First-principles data

Q: What does r2SCAN-L give for Cu6LiGe (P-6m2, No. 187) (lattice parameters set to PdCu6Ge values)?
A: The average DOS within approximately ±0.2 eV of the Fermi level is 0.289 states/eV per atom.

Q: What does DFT (LDA) give for Ru2TaZr (P4/mmm, No. 123)?
A: The average DOS within approximately ±0.2 eV of the Fermi level is 0.839 states/eV per atom.

Q: What does HISS give for SrYZn2Ga2 (P-3m1)?
A: The average DOS within approximately ±0.2 eV of the Fermi level is 0.320 states/eV per atom.

Task: estimate the HISS result for CoTa4P (I422, No. 97).
Answer: average DOS within approximately ±0.2 eV of the Fermi level 0.185 states/eV per atom

Task: estimate the TPSS result for PdWHf2 (P4/mmm, No. 123) (uniaxial strain ε = +4.5% along [110]).
Answer: average DOS within approximately ±0.2 eV of the Fermi level 0.743 states/eV per atom and Fermi-surface average of vF 3.929 10⁵ m/s

Task: estimate the r2SCAN+SOC result for Zn3Ag2Ni (P4/mmm, No. 123).
Answer: average DOS within approximately ±0.2 eV of the Fermi level 0.366 states/eV per atom

Q: What does HISS give for CoIrSi2 (Pmn2_1, No. 31) (lattice parameters set to IrPdSi2 values)?
A: The average DOS within approximately ±0.2 eV of the Fermi level is 0.487 states/eV per atom.

Q: What does AM05 give for HfZr3Cu2 (P4mm)?
A: The average DOS within approximately ±0.2 eV of the Fermi level is 0.592 states/eV per atom.